We ran PBEsol on HSE06 geometries on Ge on Al's site next to Zn on Al's site in α-Al2O3 (R-3c) (charge +1, spin 1/2, about C1 symmetry, nucleus: O with 3 Al at 1.86 to 1.95 Å and 1 Zn at 1.92 Å, 3.93 Å from the atom with the most spin) and found that its ¹⁷O Fermi contact term is -14.3 MHz, its axial component of the ¹⁷O hyperfine tensor, (A∥ − A_iso)/2 is -23.9 MHz, its eQV_zz/h at the ¹⁷O nucleus is -3.70 MHz and its spin density integrated over the atom's Voronoi cell is 0.146 electrons.
We ran r²SCAN+rVV10//rev-vdW-DF2 on CF2 adsorbed on Pt(111) (remark: the same calculation in rev-vdW-DF2 missed its lab check) and found that its formation energy w.r.t. HF(g) + CH4(g) + H2(g) is 1.82 eV.